Crystal  Space group  Case  Functional  Remark  Highest zone-center phonon frequency [cm-1]
β-gold monoselenide  -  +0.5% uniaxial deformation along [001]  HSE06+D3(BJ)  without LO-TO splitting  236
Sr2La2Ag2SeS5  #8  -  r2SCAN  without LO-TO splitting  290